| Crystal | Space group | Case | Method | Remark | Result |
|---|---|---|---|---|---|
| trigonal LuF$_3$ (lutetium(III) fluoride) | P-3m1 | -2.4% uniaxial strain along [0001] | DFT-PBE | doubtful | lattice parameter along the a axis 3.882 angstrom; unit-cell parameter c 4.150 angstrom; mean nearest-neighbour distance 2.180 angstrom; distance from lutetium to the closest atom in its first coordination shell 2.075 angstrom; longest Lu bond length in the first coordination shell 2.285 angstrom |
| YNi2B2C | I4/mmm | - | DFT-PBEsol | - | atomic volume 10.6 A^3/atom |
| TaReS2Te2 | Imm2 | +1.5% biaxial strain in the (010) plane | DFT-PBE | - | DOS near E$_F$ (about ±0.4 eV) 0.495 states/eV per atom |
| hexagonal Co$_2$Mg$_9$Ca | P6/mmm | +1.6% uniaxial strain along [1-100], other dimensions held | DFT-PBE | - | DOS near E$_F$ (about ±0.4 eV) 0.770 states/eV per atom; strain energy E$_s$ 1.305 meV atom⁻¹; applied uniaxial stress (σ > 0 for tension) 0.970 GPa |
| YAlO3 | R-3 | at 4.5 GPa | DFT-PBEsol | doubtful | electron band mass 0.71 m0 |
| trigonal MoAlN$_2$ | P-3m1 | at 1.5 GPa | PET-MAD-S 1.6 (machine-learned potential) | - | atomic volume 9.1 A^3/atom |
| orthorhombic MoTi | Cmmm | +1% biaxial strain in the (001) plane, other dimensions held | SCAN | - | DOS near E$_F$ (about ±0.2 eV) 1.148 states/eV per atom; mean carrier speed at the Fermi energy 4.487 10⁵ m/s |
| trigonal Al$_5$In$_3$N$_8$ | P3m1 | +1.5% uniaxial strain along [0001] | DFT-PBEsol | - | atomic volume 12.4 A^3/atom |